Simulation summary

Crystal  Space group  Case  Functional  Result
cubic Ir  Fd-3m, cubic  -  optB88-vdW  density of states within about 0.2 eV of the Fermi energy 1.837 states/eV per atom; energy relative to fcc 737.8 meV atom⁻¹
NbMoS4  -  sheet, on the lattice of NbMoSe4  PBEsol  calculated energy gap 0.00 eV
hexagonal LaRu3Si2  P6/mmm, hexagonal  +3% uniaxial strain along [0001]  PBE  frequency of the lowest Γ-point optical mode (negative values denote imaginary frequencies) -55.03 cm^-1
tetragonal Fe2Si3  P-4c2, tetragonal  -  PET-OMat-S+D3(BJ) (machine-learned potential)  volume 11.6 A^3/atom